ordered In0.5Al0.5N [Pm, no. 6], substitutional P on the N site (site 3 of 8), 1 in every 16 substituted
functional: DD-PBE0
calculated widest gap near the Fermi level: 2.143 eV
calculated gap between filled and empty levels: 2.143 eV
observed: In0.5Al0.5N (alloy, wurtzite, P63mc): optical gap 2.56 eV (film, sputtered on sapphire, degenerate n-type 10^20-10^21 cm-3, Burstein-Moss shifted)

Cr2MnO8 [P-3, no. 147], sheet, layer count 2
functional: rVV10
electron effective mass: 1.48 electron masses

Pd2Bi [Cmc21]
functional: AM05
remark: doubtful: it includes the strain energy of another functional's geometry
formation energy: -0.17 eV per atom

S6TiZr2 [P-3m1, no. 164], neutral Zr-on-Ti antisite, calculated in a cell of 36 atoms
functional: r2SCAN+D3(BJ)
mean outward shift of the defect site's first shell of neighbours: 0.094 Å
largest shift of a host atom: 0.094 Å

Ni3Si4Ti2 [P-3m1, no. 164], (11-20)-oriented surface, 5.7 Å thin film
functional: r²SCAN
mean distance to the nearest neighbour: 2.305 Å
distance between the film's outermost nuclei: 4.061 Å
shortest distance between two atoms: 2.264 Å

digallium pentatelluride (Ga2Te5) [I4/m, no. 87], substitutional Mo on the Te site (4-fold site), 1 in every 20 substituted
functional: PBEsol
net spin moment of the cell: 4 μB
largest spin moment on one atom: 2.982 μB

Ag2GeTe3 [Cmc21], (110) surface, 6.6 Å film
functional: HISS
calculated smallest direct gap: 1.964 eV

cryolite-type sodium hexafluoronickelate(III)
functional: LDA
largest spin moment on one atom: 0.746 μB

Cd2Hg2MgO5 [C2/m, no. 12]
functional: PBEsol
formation energy: -1.05 eV per atom

ClHgTe, sheet
functional: r²SCAN
electron affinity: 4.07 eV

PbSnTe2 [R3m, no. 160], (11-20)-oriented surface, 4.4 Å thin film
functional: HSE06
mean distance to the nearest neighbour: 2.895 Å
distance between the film's outermost nuclei: 2.067 Å
shortest distance between two atoms: 2.856 Å

AgCrSe3Sn [Cmcm, no. 63]
functional: PBEsol
remark: without LO-TO splitting
highest zone-center phonon: 265 cm⁻¹